## Lu$_4$La$_2$Sr$_2$O$_{11}$ (P1, No. 1)
r²SCAN+rVV10 results
formation energy: -3.6 eV/atom

## TiAl2Si (I-4m2)
DFT-r2SCAN results
formation energy: -0.4 eV/atom

## AuLuS$_2$ (R-3m, No. 166)
DFT-r2SCAN results
formation energy: -1.5 eV/atom

## NaZnPO$_4$ (sodium zinc phosphate) (Imma, No. 74)
DFT-r2SCAN results
formation energy: -2.2 eV/atom

## BaAl2O(BO3)2 (R32)
DFT-r2SCAN results
formation energy: -3.1 eV/atom

## Bi2CuO2Br3 (P-4)
vdW-DF3-opt2 results
formation energy: -1.0 eV/atom

## Na3Lu2Cl9 (P1)
r²SCAN+rVV10 results
formation energy: -2.4 eV/atom

## GaNi$_4$Li (Amm2, No. 38)
DFT-PBE results
formation energy: -0.2 eV/atom

## ZrV2B2 (Cmmm)
DFT-PBE results
formation energy: -0.5 eV/atom

## Pb$_2$CdSr$_6$ (P-62m, No. 189)
DFT-r2SCAN results
formation energy: -0.5 eV/atom

## ordered Sr$_{0.5}$Ca$_{0.5}$MnGe (P4mm, No. 99)
DFT-r2SCAN results
formation energy: -0.6 eV/atom

## CuMnGe (P3m1, No. 156)
DFT-r2SCAN results
formation energy: 0.0 eV/atom

## SrGeOsO$_6$ (P312, No. 149)
DFT-r2SCAN results
formation energy: -1.9 eV/atom

## ZnMnBaAs$_2$ (I-4m2, No. 119)
DFT-r2SCAN results
formation energy: -0.9 eV/atom

## π-Al$_9$FeMg$_3$Si$_5$
DFT-r2SCAN results
formation energy: -0.1 eV/atom

## CoCu$_2$SiO$_5$ (C2/m, No. 12)
r²SCAN+U results
formation energy: -1.7 eV/atom

## LuRbTe$_2$ (R-3m, No. 166)
DFT-PBE results
formation energy: -1.3 eV/atom

## CaSO$_4$ (calcium sulfate) (Cmcm, No. 63)
DFT-PBE results
formation energy: -2.2 eV/atom
measured: formation enthalpy = -1434.1 kJ/mol (orthorhombic, 298 K)

## NaLi2Ba3F9 (P63/mmc)
DFT-r2SCAN results
formation energy: -3.7 eV/atom

## HgBiO$_2$Cl (Pnma, No. 62)
r²SCAN+rVV10 results
formation energy: -1.0 eV/atom

## NpRh2Al (I4/mmm)
DFT-r2SCAN results
formation energy: -0.7 eV/atom

## La2MgZn (Fm-3m)
DFT-r2SCAN results
formation energy: -0.2 eV/atom

## ThUHg6 (P4/mmm)
DFT-PBE results
formation energy: 0.0 eV/atom

## thallium copper cobalt chloride Tl2CuCoCl6 (Cmc2_1)
r²SCAN+U results
formation energy: -1.0 eV/atom

## ordered Sn$_{0.25}$Si$_{0.75}$S$_2$ (C2, No. 5)
r²SCAN+rVV10 results
formation energy: -0.7 eV/atom

## PbCuLi$_2$ (F-43m, No. 216)
DFT-r2SCAN results
formation energy: -0.2 eV/atom

## TlTeF$_5$ (Pm, No. 6)
DFT-PBEsol results
formation energy: -2.1 eV/atom

## WS$_2$ (tungsten disulfide) (Pm, No. 6)
DFT-PBE results
formation energy: -0.7 eV/atom
measured: WS2 (P63/mmc): formation enthalpy = -0.896 eV/atom (298 K)

## Tl$_2$O$_3$ (thallium(III) oxide) (Pmma, No. 51)
DFT-r2SCAN results
formation energy: -0.7 eV/atom
measured: Tl2O3 (Mn2O3 type (D5_3), Ia-3): formation enthalpy = -394.6 kJ/mol (298 K)

## Cs2Ca(O2)2 (I41/amd)
DFT-r2SCAN results
formation energy: -1.5 eV/atom

## PbCdLi$_2$ (R-3m, No. 166)
DFT-r2SCAN results
formation energy: -0.3 eV/atom

## Dion–Jacobson rubidium calcium tantalate
DFT-r2SCAN results
formation energy: -3.1 eV/atom